Compound & Space group & Case & Method & Remark & Result \\
\hline
o-hafnium oxide & Pca2$_{1}$ & O-site F next to O-site C, charge +2, spin 1/2, on the O site with 3 Hf at a mean 2.10 Å and the O site with 3 Hf at a mean 2.10 Å, about C1 symmetry, nucleus: F with 3 Hf at 2.15 to 2.43 Å, part of the defect, 2.76 Å from the atom with the most spin & PBEsol on HSE06 geometries & the electron may be partly the host's own & net spin on the atom (in its Voronoi cell) 0.018 electrons \\
4H-silicon carbide & P6$_{3}$mc & Si-site Tc, 4H polytype, charge 0, spin 1/2, on the quasi-cubic site of Si, about C1 symmetry, nucleus: Si with 4 C at 1.88 to 1.89 Å, 3.09 Å from the atom with the most spin, mean of 2 alike & PBEsol on HSE06 geometries & - & net spin on the atom (in its Voronoi cell) 0.018 electrons \\
diamond cubic silicon & Fd$\bar{3}$m & Co in an interstitial position next to Zn at a substitutional site, charge 0, spin 1/2, about Cs symmetry, nucleus: Si with 4 Si at 2.36 to 2.39 Å and 1 Co at 2.81 Å, 2.81 Å from the atom with the most spin, mean of 2 alike & PBEsol on HSE06 geometries & the ground state is unsure; may be spin-contaminated & net spin on the atom (in its Voronoi cell) 0.002 electrons \\
zinc-blende gallium arsenide & - & As-site N next to Ga on the As site, charge -1, spin 1/2, about C1 symmetry, nucleus: Ga with 1 N at 2.07 Å, 1 Ga at 2.43 Å and 2 As at 2.56 to 2.59 Å, 2.43 Å from the atom with the most spin & HSE & - & net spin on the atom (in its Voronoi cell) 0.031 electrons; net s spin on the atom (in its PAW sphere) 0.005 electrons; net p spin on the atom (in its PAW sphere) 0.021 electrons; net d spin on the atom (in its PAW sphere) 0.004 electrons \\